Calculated properties

harmonic transition-state theory on r2SCAN+rVV10//rev-vdW-DF2 gives the reaction IrCp(CO)2* + O* → IrCp(CO)* + CO2* on Ir(100) (remark: the same calculation in rev-vdW-DF2 missed its lab check on barriers; an adsorbate's ring lies on the surface, and has nearly left its metal; the saddle is only one stage's, and another may be higher; DFT didn't follow the whole path) a log10(kf/s⁻¹) at 200 °C, per site at unit coverages of -6.6, a log10(kf/s⁻¹) at 300 °C, per site at unit coverages of -3.2, a log10(kf/s⁻¹) at 400 °C, per site at unit coverages of -0.7 and a log10(k_rev/s⁻¹) at 300 °C, per site at unit coverages of 1.1.
harmonic transition-state theory on optB88-vdW//rev-vdW-DF2 gives O abstraction from adsorbed cyclo[CH(O)CHCHCHCH] by the Rh(100) surface to form Cp(ads) and O(ads) (remark: the same calculation in rev-vdW-DF2 missed its lab check on barriers) a 200 °C forward rate constant, log10(k/s⁻¹) of 6.5, a 300 °C forward rate constant, log10(k/s⁻¹) of 7.7, a 400 °C forward rate constant, log10(k/s⁻¹) of 8.6 and a log10(k_rev/s⁻¹) at 300 °C, per site at unit coverages of -1.0.
harmonic transition-state theory on r2SCAN+rVV10//rev-vdW-DF2 predicts that the reaction NiCp(NO)* + H* → Ni(NO)* + CpH* on Ni/Si-terminated NiSi(111) precovered with 2.6 H per nm² (surface cell area 1.16 nm²) (remark: the same calculation in rev-vdW-DF2 missed its lab check on clean surfaces' barriers; the layer rearranges into a higher form than its reference, and a lower one may exist; a lower path, on which other bonds change too, may exist; only an estimate, as no saddle converged; may be too fast, as any rise to the separated fragments isn't counted; further bonds break past the saddle) has a log10(kf/s⁻¹) at 200 °C, per site at unit coverages of -8.1, a log10(kf/s⁻¹) at 300 °C, per site at unit coverages of -4.2 and a log10(kf/s⁻¹) at 400 °C, per site at unit coverages of -1.5.
harmonic transition-state theory on optB88-vdW//rev-vdW-DF2 predicts that the reaction Ru(cymene)(tmm)* → Ru(cyclo[C(CH(CH3)2)CHCHC(CH2)CHCH])(tmm)* + H* on Ru(0001) precovered with 3.8 NH per nm² (1.59 nm² cell, cymene: p-cymene, tmm: trimethylenemethane) (remark: the same calculation in rev-vdW-DF2 missed its lab check on clean surfaces' barriers; may be too fast, as any rise to the separated fragments isn't counted) has a 200 °C forward rate constant, log10(k/s⁻¹) of 10.7, a 300 °C forward rate constant, log10(k/s⁻¹) of 11.2 and a 400 °C forward rate constant, log10(k/s⁻¹) of 11.5.